1. (110)-oriented 180° domain wall in tetragonal KNbO$_3$, at -1% biaxial strain across the polar axis: PBEsol (remark: the same calculation in r2SCAN+rVV10 missed its lab check) domain-wall width, defined as 2ξ of the fitted tanh profile 3.0 Å
2. anatase titanium dioxide (I4$_1$/amd, No. 141), Al$_{Ti}$ defect, charge 0, spin 1/2, about Cs symmetry, nucleus: O with 3 Ti at 1.92 to 2.00 Å, 2.72 Å from the atom with the most spin, mean of 2 alike: r2SCAN on HSE06 geometries (remark: a lower, rearranged state exists) C$_Q$(¹⁷O) -0.99 MHz, spin density integrated over the atom's Voronoi cell 0.046 electrons
3. vacuum-separated Hf$_{0.5}$Zr$_{0.5}$O$_2$ (111) slab containing 4 cation planes and constructed from the non-centrosymmetric orthorhombic structure (space group Pca2_1), polar axis c, Hf and Zr in alternate planes, with 1 × (F⁻ added on the positive face and O replaced by F on the negative face) per 45 Å² cell: r2SCAN+rVV10 (remark: not checked against measurements) interlayer spacing between cation layers 1 and 2 (numbered from the positively polarized surface) 2.953 Å, interlayer spacing between cation layers 2 and 3 (numbered from the positively polarized surface) 2.948 Å, interlayer spacing between cation layers 3 and 4 (numbered from the positively polarized surface) 2.936 Å
4. the 180° domain wall on (21-30) in wurtzite ZnO, an IDB* with a kink every 2½ cells, whose step moves those kinks, at +3% biaxial strain across the polar axis: LDA on r2SCAN+rVV10 geometries (remark: not checked against measurements) E$_{DW}$ 169.2 mJ/m², ΔE‡ for a one-step displacement of the whole domain wall, per wall area 59.4 mJ/m²